Simulation summary

Q: What does MACE-MPA-0 (machine-learned potential) give for Pt2CoAl3 in P4/mmm?
A: The cell volume per atom is 13.6 Å3/atom.

Q: What does DFT-r2SCAN give for Mn2RuAuSb2 in P-4m2 (+2% uniaxial strain along [110])?
A: The cell volume per atom is 20.3 Å3/atom.

Task: estimate the DFT-r2SCAN result for Ni2RuAl4 in R3m.
Answer: cell volume per atom 13.5 Å3/atom

Task: estimate the DFT-r2SCAN result for MgCd2Te3 in Cm (Imm2 ordering).
Answer: cell volume per atom 34.7 Å3/atom

Task: estimate the r2SCAN+rVV10 result for Ga2Bi2S5 in P-3m1.
Answer: cell volume per atom 22.3 Å3/atom

Task: estimate the MACE-MPA-0+D3(BJ) (machine-learned potential) result for LaSc3S6 in Imm2.
Answer: cell volume per atom 21.8 Å3/atom

Task: estimate the DFT-PBEsol result for ordered GaP0.2As0.8 in Imm2 ((001) in-plane biaxial strain of +1.5%).
Answer: cell volume per atom 22.5 Å3/atom

Q: What does EAM (force field) give for AuPd4 in I4/mmm?
A: The cell volume per atom is 15.2 Å3/atom.

Task: estimate the DFT-r2SCAN result for W2NiAl3 in R-3m.
Answer: cell volume per atom 13.6 Å3/atom

Q: What does DFT-r2SCAN give for BaRu3Cu2 in P6/mmm?
A: The cell volume per atom is 17.2 Å3/atom.

Task: estimate the DFT-PBEsol result for Ba2PtFeZn6 in Fm-3m.
Answer: cell volume per atom 21.8 Å3/atom

Q: What does rVV10 give for ReNb2WSe8 in Pmm2?
A: The cell volume per atom is 21.9 Å3/atom.

Task: estimate the SG4 result for Ca5MgSe6 in P-62m.
Answer: cell volume per atom 30.0 Å3/atom

Q: What does rev-vdW-DF2 give for GeSb6S10 in R-3m ((0001) in-plane biaxial strain of +1.5%)?
A: The cell volume per atom is 24.1 Å3/atom.

Task: estimate the PET-OMat-S (machine-learned potential) result for In3Ag2Co2Sb3 in P3m1 (-3.6% uniaxial strain along [1-100]).
Answer: cell volume per atom 21.8 Å3/atom

Q: What does DFT-r2SCAN give for MnCoPt6Ni in Fmm2?
A: The cell volume per atom is 14.3 Å3/atom.